Computed values

Crystal & Symmetry & System & Theory & Remark & Electron affinity (EA) [eV] \\
\hline
Mg$_2$ZnSeS$_2$(010) surface & Cmc2$_1$ & Mg$_2$ZnSeS$_2$-terminated, with Mg$_2$ZnSeS$_2$ beneath, from the bulk band edges & HSE06 & - & 3.08 \\
Sc2WO6 & P42/mnm & (100) surface, ending in O over 2 O, from the bulk band edges & HSE06 & - & 4.68 \\
ErAsTe & Pnma & (101) surface, ending in ErTe over Te, from the bulk band edges & HSE06 & 4f levels left out & 3.78 \\
Ca$_2$Hf$_3$O$_8$(110) surface & C2/m & O-terminated, with O and Ca beneath, from the bulk band edges & r²SCAN & - & 1.91 \\